Formula  Case  Functional  Remark  Result
amorphous 2:3:1 indium-gallium-zinc oxide  In atom (bonded to 6 O at 2.10 to 2.61 Å), sample 7, generated by quenching, no defect introduced  LAK on r2SCAN geometries  such values missed their lab check, which had only other elements; a learned potential made the glass  ¹¹⁵In quadrupolar coupling constant C_Q 155 MHz
uncovered (110) face of tungsten  band of the twist of CH2 bonded to C and Ru (mixed with the rock of CH2 bonded to C and Ru; 2 modes per cell) at the reacting site after the step Ru(dmbd)(CO)3 → Ru(dmbd)(CO)2* + CO* (dmbd = 2,3-dimethylbutadiene), 1.1 nm² surface cell  PBEsol  not checked against measurements; the product may have lower forms  infrared intensity I⊥ (per cell, field perpendicular to the surface plane) 3.0 km/mol
second intermediate in the aqueous cleavage of the Si-O bond of SiF3-OSiH3 (a cluster model of SiO2) by water (helped by acetic acid)  3 further explicit waters, etchant at 1 mol/L, associative path; at this point: adduct  ωB97M-V/SMD//B3LYP-D4  -  WBI(Si–O_leaving) 0.55; IAO charge on the central Si atom 1.96 e; leaving-oxygen IAO charge -1.01 e
bare Au(111)  ordered monolayer of the alcohol C10H5F17O (R-OH → RO* + ½ H2, R = 1H,1H,2H,2H-perfluorodecyl), 3.43 molecules per nm², 1 per cell  r2SCAN+rVV10 on rev-vdW-DF2 geometries  not checked against measurements; without the herringbone reconstruction  SAM formation energy per molecule vs the unfunctionalized surface and gas-phase precursor (negative if exothermic) -0.06 eV; bare-substrate work function 5.28 eV
magnesium oxide  (Sc_{Mg} + H_{i}) complex, charge 0, C3v symmetry, local vibrational mode: the highest of 2  r2SCAN  -  Δω_harm (H→D at the defect) -557.1 cm-1; H/D wavenumber ratio in the harmonic approximation on deuteration of the defect 1.398
2×1-reconstructed Si(100) surface with each dimer atom capped by a single hydrogen atom  reaction Si-H* + Ge(NMe2)4 → Si-Ge(NMe2)3* + HNMe2 (ligand exchange on a hydrogen-ended surface), cell area 1.18 nm²  r2SCAN+rVV10  not checked against measurements  pre-reaction adsorption energy (negative = energetically favorable) -0.67 eV; reaction energy from separated reactants to separated products -0.74 eV; reaction energy from isolated reactants to adsorbed products (before desorption) -1.08 eV; E_des of the gas-phase product 0.35 eV
F-terminated α-Al2O3(0001) (10.2 F/nm²)  reaction Al* + F* + SiH4(g) → AlH* + SiH3F(g) at a top Al atom (originally bonded to 3 F and 3 O), reconstructed surface, 1.37 nm² cell  ωB97M-V//r2SCAN+rVV10  not checked against measurements; a state may be metastable; the surface has many rebuilt forms, and lower ones may exist  ΔE_rxn for the ligand-uptake step 0.72 eV
amorphous Ta2O5 surface with OH at an areal density of 4.7 nm⁻²  O atom (in C4H13N2OTi; bonded to H and Ti; donating an H bond to O) of the adsorbed product of the step O-Ti(NMe2)3* + H2O → O-Ti(NMe2)2(OH)* + HNMe2 (earlier: Ti(NMe2)4 binds at O-H and loses NMe2 as HNMe2), areal coverage of 0.79 per square nanometer  r2SCAN+rVV10  one small patch, and a learned potential made the glass; the surface is metastable, as it has a lower form; the product may have lower forms  bond distance R(O–H) 1.00 Å; bond distance R(O–Ti) 1.75 Å; H-bond distance between its own H and the accepting O atom 1.63 Å; height above the topmost non-hydrogen atom of the adsorbate-free surface 0.4 Å